Calculated properties

| Formula | Case | Method | Remark | Result |
|---|---|---|---|---|
| adsorbate-free Co(0001) | surface Co atom (bonded to 9 Co, and to N of the adsorbate; level with the adsorbate-free surface's top heavy atom) beside intact adsorbed pyrrole, adsorption density 1.19 nm⁻² | r2SCAN ΔSCF on r2SCAN+rVV10 geometries | its lab check passed, but had no case like this; about the mean of a spin-split line | core-level Co 2p3/2 binding-energy shift (relative to the substrate's own line) -0.03 eV; initial-state part of the Co 2p3/2 shift (relative to the substrate's own line) -0.05 eV; final-state (screening) part of the Co 2p3/2 shift (relative to the substrate's own line) 0.02 eV |
| CoSi₂(111) (bare, Si-Co-Si termination) | surface Co atom (bonded to 7 Si, and to Si of the adsorbate; 0.4 Å below the adsorbate-free surface's top heavy atom) beside reacted SiH3(NiPr2) (split into C6H16NSi (on Co and Si) and H (on Co and Si)), adsorption density 0.91 nm⁻² | PBEsol ΔSCF on r2SCAN+rVV10 geometries | its lab check passed, but had no case like this; other products may be lower | core-level Co 2p3/2 binding-energy shift (relative to the substrate's own line) 0.10 eV |